Simulation summary

| Formula | Symmetry | Case | Theory | Remark | Result |
|---|---|---|---|---|---|
| ordered Sn₀.₅Ge₀.₅Se₂ | P2₁/m, monoclinic | two-dimensional crystal, 2-layer | DFT-LDA | - | ionization energy 5.79 eV |
| Ni5Cu7 | P3m1 | Pd substituting for Cu (site 1 of 7), 14.3% Pd | BEEF-vdW | doubtful | cell spin magnetic moment 2.541 μ_B |